Task: estimate the PBEsol result for Ce2Cu2O2TeS in Imma.
Answer: volume 17.1 Å³/atom

Q: What does PBEsol give for LaTiNO2 in I212121 (+3% biaxial strain in the (001) plane)?
A: The electron effective mass is 0.93 m_e.

Q: What does SCAN give for ZrSi5C6 in P-4m2?
A: The electron effective mass is 0.90 m_e.

Q: What does AK13 give for Sc4AlSiNO8 in P21/c (remark: doubtful)?
A: The hole mass (harmonic mean over directions) is 4.649 m_e.

Task: estimate the r2SCAN result for MgLaAgGa2 in I-4m2.
Answer: computed band gap 0.00 eV

Q: What does PBEsol give for Sc2Rh4GaAl in P4/mmm?
A: The lowest optical phonon at the zone centre (negative if imaginary) is 135.8 cm⁻¹.

Task: estimate the rMS-RPBEl result for MoMnF5 in C2/c (remark: doubtful: it includes the strain energy of another functional's geometry).
Answer: formation energy -2.18 eV/atom

Q: What does rev-vdW-DF2 give for Sn2CuO3 in Pmmn?
A: The density of states within about 0.4 eV of the Fermi level is 0.473 states/eV per atom.

Q: What does SevenNet-0 (machine-learned potential) give for Ti2V3Cu in R-3m?
A: The volume is 14.5 Å³/atom.

Task: estimate the r2SCAN result for L12 NbCo3 in Pm-3m (uniaxial strain ε = +1.6% along [001]).
Answer: volume 11.7 Å³/atom

Q: What does AK13 give for Cu2MnSiSe4 in I-42m?
A: The magnetic moment is 0.62 μB/atom.

Task: estimate the PBEsol result for RbRhSe2 in R-3m.
Answer: volume 23.4 Å³/atom